First-principles data

formula  functional  remark  result
Fm-3m PbSe(110) on F-43m GaN(110)  r²SCAN+rVV10  -  W$_{sep}$ 1.23 J/m^2; shortest nearest-neighbour distance across the interface 2.43 Å; interface dipole (ID) -0.39 eV
RhW electrode on SiO$_{2}$  r²SCAN with HSE06 band edges  a learned potential made the glass; doubtful  E$_{F}$ − E$_{v}$ at the interface 4.876 eV
Pt$_{3}$Pb contact on GaP(001)  r2SCAN  -  specific interfacial energy -0.44 J/m^2
Ni$_{2}$Si contact on Si(111), with Ge segregated at the interface  r²SCAN with HSE06 band edges  this method failed its lab check  E$_{c}$ − E$_{F}$ at the interface 0.30 eV; E$_{F}$ − E$_{v}$ at the interface 0.82 eV
TiN(001) in contact with C(110) (diamond type)  r²SCAN+rVV10  this method failed its lab check  W$_{sep}$ 2.85 J/m^2; min(W$_{sep}$, 2γ_metal) 2.85 J/m^2; Young contact angle θ$_{Y}$ 53 deg
P-4m2 AlInP$_{2}$(112) [zincblende (110)] deposited on P-4m2 InGaP$_{2}$(100) [zincblende (110)], coincidence cell 4  r²SCAN+rVV10  not checked against measurements  E$_{v}$(AlInP$_{2}$) - E$_{v}$(InGaP$_{2}$) -0.27 eV; E$_{c}$(AlInP$_{2}$) - E$_{c}$(InGaP$_{2}$) 0.15 eV
PdBi$_{2}$ contact on ZnO(0001)  r2SCAN  -  specific interfacial energy 1.24 J/m^2
I4/mmm In(101) on Cccm SrGa$_{2}$Te$_{4}$(010)  r²SCAN+rVV10  this method failed a lab check: work of separation  W$_{sep}$ 0.43 J/m^2
Fm-3m YSb(100) contact on P-4m2 InGaSb$_{2}$(001) [zincblende (100)]  r²SCAN+rVV10 with HSE06 band edges  this method failed a lab check: a barrier's change between two metals on one substrate  E$_{c}$ − E$_{F}$ at the interface 0.32 eV; E$_{F}$ − E$_{v}$ at the interface -0.20 eV
F-43m GaP(100) deposited on Cmcm InI(010)  r²SCAN+rVV10 with HSE06 band edges  -  E$_{v}$(GaP) - E$_{v}$(InI) 0.47 eV; E$_{c}$(GaP) - E$_{c}$(InI) 1.26 eV
Fm-3m Ni(111) on P-3m1 SrZn$_{2}$P$_{2}$(0001)  r²SCAN+rVV10  -  shortest nearest-neighbour distance across the interface 2.37 Å; interface dipole (ID) 1.16 eV
Cd(0001) on Si-ended Mo3Si(110) (A15 structure)  r²SCAN+rVV10  -  W$_{sep}$ 1.46 J/m^2; min(W$_{sep}$, 2γ_metal) 0.92 J/m^2; Young contact angle θ$_{Y}$ 0 deg; equilibrium interfacial distance d$_{0}$ 2.29 Å
Mo(110) in contact with B-terminated aluminium diboride-type MgB$_{2}$(0001)  r²SCAN+rVV10  -  equilibrium interfacial distance d$_{0}$ 1.75 Å
Zr(0001) in contact with Ta-terminated CuAl2-type Ta$_{2}$B(001)  r²SCAN+rVV10  -  W$_{sep}$ 4.07 J/m^2; min(W$_{sep}$, 2γ_metal) 3.90 J/m^2; Young contact angle θ$_{Y}$ 0 deg; equilibrium interfacial distance d$_{0}$ 2.53 Å
Fm-3m CdF$_{2}$(111) on Fm-3m CaF$_{2}$(111)  r²SCAN+rVV10  -  W$_{sep}$ 1.25 J/m^2; smallest atom-to-atom distance between the two slabs 2.32 Å; interfacial dipole step Δ$_{dip}$ 0.19 eV
Cmcm InVO4(010) on F-43m BP(111)B  r²SCAN+rVV10 with HSE06 band edges  -  E$_{v}$(InVO$_{4}$) - E$_{v}$(BP) -2.83 eV; E$_{c}$(InVO$_{4}$) - E$_{c}$(BP) -0.14 eV
ScAs on β-Ga2O3(001)  r²SCAN with HSE06 band edges  this method failed its lab check  E$_{c}$ − E$_{F}$ at the interface 0.09 eV; E$_{F}$ − E$_{v}$ at the interface 4.10 eV
P21/m Nb2Se3(10-1) on F-43m TaRuSb(110)  r²SCAN+rVV10  this method failed a lab check: work of separation  W$_{sep}$ 1.24 J/m^2
I-42d CuInSe$_{2}$(101) deposited on I-42d AgInS$_{2}$(101)  HSE06  not checked against measurements  E$_{v}$(CuInSe$_{2}$) - E$_{v}$(AgInS$_{2}$) 0.72 eV; E$_{c}$(CuInSe$_{2}$) - E$_{c}$(AgInS$_{2}$) 0.00 eV
La$_{x}$Y$_{1-x}$InO$_{3}$ (x = 0.5)/PbSnO$_{3}$ interface, coherently strained to (001)-oriented LaInO$_{3}$  a dielectric-dependent hybrid + spin-orbit coupling  -  E$_{v}$(La$_{0.5}$Y$_{0.5}$InO$_{3}$) - E$_{v}$(PbSnO$_{3}$) -0.397 eV; calculated energy gap of La$_{0.5}$Y$_{0.5}$InO$_{3}$ 4.668 eV; calculated energy gap of PbSnO$_{3}$ 2.993 eV
Zn$_{0.75}$Mg$_{0.25}$Se$_{0.1875}$Te$_{0.8125}$/In$_{0.0625}$Ga$_{0.9375}$P$_{0.1875}$Sb$_{0.8125}$ interface, coherently strained to (110)-oriented InAs  HSE06 + spin-orbit coupling  -  E$_{v}$(Zn$_{0.75}$Mg$_{0.25}$Se$_{0.1875}$Te$_{0.8125}$) - E$_{v}$(In$_{0.0625}$Ga$_{0.9375}$P$_{0.1875}$Sb$_{0.8125}$) -0.993 eV; calculated energy gap of Zn$_{0.75}$Mg$_{0.25}$Se$_{0.1875}$Te$_{0.8125}$ 2.015 eV; calculated energy gap of In$_{0.0625}$Ga$_{0.9375}$P$_{0.1875}$Sb$_{0.8125}$ 0.418 eV
R-3m CuGaO$_{2}$(01-12) on P6$_{3}$/mmc BN(0001)  r²SCAN+rVV10  -  W$_{sep}$ 0.41 J/m^2; shortest nearest-neighbour distance across the interface 2.78 Å; interface dipole (ID) 0.33 eV
Pbcn CaNb$_{2}$O$_{6}$(100) deposited on Fdd2 Au$_{2}$O$_{3}$(010)  r²SCAN+rVV10 with HSE06 band edges  -  E$_{v}$(CaNb$_{2}$O$_{6}$) - E$_{v}$(Au$_{2}$O$_{3}$) -0.45 eV; E$_{c}$(CaNb$_{2}$O$_{6}$) - E$_{c}$(Au$_{2}$O$_{3}$) 2.34 eV
Cd$_{x}$Mg$_{1-x}$Se (x = 0.4375)/In$_{x}$Al$_{1-x}$As (x = 0.4375) interface, coherently strained to (110)-oriented InP  HSE06 + spin-orbit coupling  this method failed a lab check: barrier for electrons  E$_{c}$(In$_{0.4375}$Al$_{0.5625}$As) - E$_{c}$(Cd$_{0.4375}$Mg$_{0.5625}$Se) 0.136 eV